DFT results

monoclinic (P21/c) Hf0.5Zr0.5O2 with Mg on 3.12% of the cation sites and compensating vacancies on 1.56% of the O sites, clamped to the polar phase's (001) plane at 0% biaxial strain, in its own lowest orientation, one quasi-random Zr16Hf15MgO63 cell by r2SCAN+rVV10 → CN_eff(Mg) 5.8, mean bond distance of Mg to its bonded neighbours 2.120 angstrom, CN_eff(Hf) 6.7, mean bond distance of Hf to its bonded neighbours 2.123 angstrom, CN_eff(Zr) 6.6, mean bond distance of Zr to its bonded neighbours 2.135 angstrom
monoclinic P21/c HfO<sub>2</sub> with 3.12% cation-site Mg doping and 1.56% of O sites vacant for charge compensation, clamped to the polar phase's (111) plane at -1% biaxial strain, in its own lowest orientation, one quasi-random Hf31MgO63 cell by r2SCAN+rVV10 (remark: the monoclinic phase is strongly distorted) → CN_eff(Mg) 5.3, mean bond distance of Mg to its bonded neighbours 2.092 angstrom, CN_eff(Hf) 6.3, mean bond distance of Hf to its bonded neighbours 2.110 angstrom, CN_eff(O) 3.3, mean bond distance of O to its bonded neighbours 2.113 angstrom